Computed values

PBE predicts that orthorhombic Ca3Ni intermetallic (Pnma) has a ρ of 2.46 g/cm3, a formation energy ΔE_cp relative to the most competing phases of -4 meV/atom, a cohesive energy E_c of 2.70 eV/atom and a total DOS at the Fermi energy of 0.62 per eV per atom.
r2SCAN predicts that tetragonal BeCN2 (I-4m2) has an atomic volume of 9.4 Å³/atom.
r2SCAN+D4 predicts that orthorhombic GaTeBr (Pnma) has a ΔE_f of -0.67 eV/atom.
r2SCAN+rVV10 with independent particles and HSE06's gap, at long wavelengths predicts that tetragonal CsMgP (cesium magnesium phosphide) (P4/nmm) (gap: HSE06, wavelength: 589, thickness: 500) has an independent-particle refractive index in the long-wavelength limit of 2.47 and a zero-frequency birefringence at the independent-particle level of 0.030.
DD-r2SCANH with spin-orbit coupling predicts that orthorhombic HgBrCl (Pnma) has a bandgap difference (lowest direct − fundamental, DD-r2SCANH) of 0.00 eV.
r2SCAN predicts that tetragonal Ti2OsIr intermetallic (P4/mmm) has a ΔE_f of -0.84 eV/atom.
r2SCAN+U predicts that cubic Ba2NiTeO6 (Fm-3m) has a net magnetization of 0.00 μB/atom.
PBE gives Rb2LiBaCl5 (I4/mcm) a ΔE_f of -2.13 eV/atom.